[ωB97M-V/C-PCM//B3LYP-D4] Si–N bond cleavage by OH⁻ at Si(OH)2-NH in the Si(OH)2NH(SiH2NH)3 ring (silicon nitride cluster model) in aqueous solution, microsolvated by 3 extra waters, 1 mol/L etchant, associative route (remark: this method missed its lab check): Gibbs energy change ΔG for forming the prereaction complex from the separated reactants at 25 °C = -8.8 kJ mol⁻¹, ΔG‡(TS1) vs. separated reactants (Si–O formation + H transfer, 25 °C) = 44.9 kJ mol⁻¹, G_rel of the 1st intermediate (adduct, T = 25 °C, referenced to separated reactants) = -0.8 kJ mol⁻¹, ΔG(separated reactants → adduct Int2) at 25 °C = 58.5 kJ mol⁻¹, ΔG of the product complex vs. separated reactants (25 °C) = -33.8 kJ mol⁻¹
[ωB97M-V//r²SCAN+rVV10] amorphous TiO2 with 4.1 OH per nm², reaction O-H* + RuCpEt(CO)2 → O-Ru(C5H5)(CO)2* + C2H6 (RuCpEt(CO)2 = dicarbonyl(cyclopentadienyl)(ethyl)ruthenium), 1.46 nm² cell (remark: not checked against measurements; one patch of a glass that a learned potential made): ΔE_rxn (separated reactants → adsorbed products) = -1.58 eV, reaction energy from the separated reactants to the separated products = -1.23 eV, by-product desorption energy = 0.35 eV
[HSE06 ΔSCF on r²SCAN geometries] β-Ga2O3 (C2/m, #12), defect pair of fluorine on the oxygen site and nitrogen on the oxygen site, charge 0, on the O site with 3 Ga at 1.84 to 1.94 Å and the O site with 4 Ga at 1.87 to 2.07 Å, atom: Ga with 5 O at 1.96 to 2.14 Å and 1 N at 1.97 Å, 2.0 Å from the defect (remark: such values missed their lab check, which had only other elements): ΔEB(Ga 2p) relative to the same site in the perfect lattice = -0.41 eV, Ga 2p core-level shift with respect to the site-averaged pristine bulk value = -0.46 eV
[ωB97M-V/SMD//B3LYP-D4] formation of H2 and Ge(OH)(SiH3)3 from H2O and GeH(SiH3)3 in aqueous solution, undissociated species, c = 1 mol/L, pure H2O as implicit solvent only (remark: checked against only a few measurements): change in Gibbs energy on reaction at 25 °C = 17.2 kJ mol⁻¹, electronic reaction energy = 30.3 kJ mol⁻¹
[HSE06 on r²SCAN geometries] Zn-doped GaAs (F-43m, 6.25% of Ga sites substituted, 1.4×10²¹ cm⁻³), periodic charge-neutral doping, pristine r2SCAN lattice constants, SOC not included (remark: this method missed its lab check): increase in the optical absorption threshold energy = 0.618 eV, optical effective mass of holes m*_opt = 0.428 m0, unscreened Drude plasma energy = 2.10 eV
[DFT-r2SCAN] interstitial O in a stack of amorphous SiO2 between TaN(001) electrodes with 4.0 more O per nm², 2.0 Å from the electrode's outer plane at interface 1, 8.0×10¹³ per cm² (remark: one site in one model; includes a wider rearrangement of the stack; not checked against measurements): defect formation energy at the electrode Fermi level, referenced to O2 molecules = -3.70 eV
[HSE06-D3(BJ)//r²SCAN+rVV10] amorphous Ta2O5 with 4.7 OH per nm², reaction [C5H7O2]* + Ru(EtCp)2 → EtCp* + [C5H7O2]Ru(EtCp)* (Ru(EtCp)2 = bis(ethylcyclopentadienyl)ruthenium) at a full inhibitor layer of acetylacetone (enol) (bound by Hacac + OH* → C5H7O2* + H2O; 3.1 per nm²), less one molecule per cell,, 1.27 nm² cell (remark: not checked against measurements; one patch of a glass that a learned potential made; the slab has a lower form): ΔE_rxn (separated reactants → adsorbed products) = 2.02 eV
[RPBE on rescaled r²SCAN geometries] Al2 Au1 (Fm-3m, #225), C at a vacancy trap on the Au sublattice, C–Al coordination number 6, E_f(V_Au) included, reference states: diamond and elemental Au (remark: not checked against measurements): solution energy without ZPE correction = 3.58 eV
[RPBE//rev-vdW-DF2] the reaction Al(C2H5)2Cl* → Al(C2H5)2* + Cl* on Al/Rh-terminated RhAl(110): activation energy from the adsorbed reactant = 0.09 eV, transition-state energy referenced to the vapor-phase reactant = -0.36 eV
[rev-vdW-DF2//r²SCAN+rVV10] AlMe3 adsorbed on amorphous Si3N4 with 4.3 NH2 and 4.3 NH per nm², non-dissociative adsorption, θ = 0.86 nm⁻² (remark: not checked against measurements; one small patch, and a learned potential made the glass; counts from the monomer, though the vapour can be largely dimers; the surface is metastable, as it has a lower form): adsorption energy, defined as E(adsorbate/surface) − E(surface) − E(free adsorbate) = -1.46 eV
[HSE06-D3//r²SCAN+rVV10] tricarbonyl(1,3-cyclohexadiene)ruthenium adsorbed on Si(100)-(2×1), with one Cl on each dimer atom, non-dissociative adsorption, θ = 0.85 nm⁻² (remark: not checked against measurements): adsorption energy, defined as E(adsorbate/surface) − E(surface) − E(free adsorbate) = -0.50 eV
[scalar-relativistic r²SCAN] isolated system of one neutral ruthenium atom and one neutral gold atom, lowest-lying state found, unrestricted orbitals: S² expectation value at an internuclear distance of 0.4 Å = 8.76, S² expectation value at an internuclear distance of 0.45 Å = 4.25, S² expectation value at an internuclear distance of 0.5 Å = 0.75, S² expectation value at an internuclear distance of 0.6 Å = 0.76, S² expectation value at an internuclear distance of 0.7 Å = 3.76, S² expectation value at an internuclear distance of 0.8 Å = 3.76
[r²SCAN on r²SCAN+rVV10 geometries] α-cristobalite SiO2(101) with 4.9 single silanols per nm², surface O atom (bonded to Si, and to N of the adsorbate; 0.1 Å below the adsorbate-free surface's top heavy atom) beside reacted NH (turned into NH2 (with H from the slab, on O)), coverage 0.61 per nm² (remark: other products may be lower): net Bader charge of the oxygen atom in the ground state = -1.03 e, Bader charge on O in the core-hole state, including the charge of the hole = -0.57 e
[ωB97M(2)//PBE0-D3(BJ)] gas-phase reaction SnMe3(NHiPr) → SnHMe3 + HN=CMe2 (remark: not checked against measurements): enthalpy of reaction at 298 K = 80.6 kJ mol⁻¹
[rev-vdW-DF2//r²SCAN+rVV10] F-covered Cu(110) at a coverage of 1.4 F atoms/nm², starting from the clean surface, removal of one surface atom as Cu(g), surface unit cell of 0.72 nm² (remark: not checked against measurements; an upper bound): minimum removal energy over the sites sampled, any ligands coming from the surface = 4.03 eV
[ωB97M-V//r²SCAN+rVV10] OH adsorbed on fluorinated monoclinic ZrO2(-111), with 18.0 F per nm², coverage 0.75 per nm², intact (remark: not checked against measurements; the surface is metastable, as it has a lower form): adsorption energy, defined as E(adsorbate/surface) − E(surface) − E(free adsorbate) = -0.69 eV